Simulation summary

## Ta2NiAl3 in R-3m, #166
HSE06 hybrid DFT results
calculated band gap: 0.0 eV

## AuSn5P4 in I4/mmm, #139
HSE06 hybrid DFT results
calculated band gap: 0.0 eV

## LaY5Bi6 in C2/m, (010) surface, 20.0 Å film
SOGGA results
calculated band gap: 0.0 eV

## (101)-oriented Ta5Mo4Pt surface in P4/mmm, #123, 12.6 Å slab
HSE06 hybrid DFT results
calculated band gap: 0.0 eV